Simulation summary

Calculations on LiNa2As2 in C2/m, monoclinic with r2SCAN yield a resistivity times mean free path along worst axis of 50.7 ×10⁻¹⁶ Ω m². Calculations on SnGa2Ag5 in Immm, orthorhombic with r2SCAN yield a resistivity times mean free path along worst axis of 13.8 ×10⁻¹⁶ Ω m². With r2SCAN, we obtain for Al5Mn2Y in I4/mmm, tetragonal a resistivity times mean free path along worst axis of 71.9 ×10⁻¹⁶ Ω m². With r2SCAN, we obtain for MoNb3Ta6 in P21/m, monoclinic a resistivity times mean free path along worst axis of 8.81 ×10⁻¹⁶ Ω m². With r2SCAN, we obtain for Al4Tb in Imma, orthorhombic a resistivity times mean free path along worst axis of 31.7 ×10⁻¹⁶ Ω m². With r2SCAN, we obtain for Ir6TaZr in P4/mmm, tetragonal a resistivity times mean free path along worst axis of 11.9 ×10⁻¹⁶ Ω m². Calculations on GaPt3Y2Si4 in P-4m2, tetragonal with r2SCAN yield a resistivity times mean free path along worst axis of 41.9 ×10⁻¹⁶ Ω m². With r2SCAN, we obtain for Ni14FeSb in P4/mmm, tetragonal a resistivity times mean free path along worst axis of 10.6 ×10⁻¹⁶ Ω m² and a spin polarisation of current of 60 %. With r2SCAN, we obtain for Eu2YbCoC4 in C2/m a resistivity times mean free path along worst axis of 64.2 ×10⁻¹⁶ Ω m². Calculations on CsK2C2O6 in C2/m, monoclinic with r2SCAN yield a resistivity times mean free path along worst axis of 486 ×10⁻¹⁶ Ω m² and a spin polarisation of current of -100 %. Calculations on Al4Sr3Si2 in C2/m, monoclinic with r2SCAN yield a resistivity times mean free path along worst axis of 44.7 ×10⁻¹⁶ Ω m². Calculations on MoW4V3 in P4/mmm, tetragonal with r2SCAN yield a resistivity times mean free path along worst axis of 9.56 ×10⁻¹⁶ Ω m².